With DFT (PBEsol), we obtain for the Sr2Ca2Bi2S (100) surface [#139] (10.3 Å thick film) a VBM depth below vacuum of 3.21 eV.

Calculations on the GeSi4 (001) surface [#141] (6.8-Å-thick slab passivated with hydrogen) with HSE06 hybrid DFT yield a VBM depth below vacuum of 5.65 eV.

Calculations on a two-dimensional crystal of CrClBr2 [#12] (2-layer) with DFT-LDA yield a VBM depth below vacuum of 6.32 eV.

With r2SCAN meta-GGA, we obtain for the (100) surface of LuCoH3 [Cmcm] (7.1 Å film) a VBM depth below vacuum of 3.32 eV.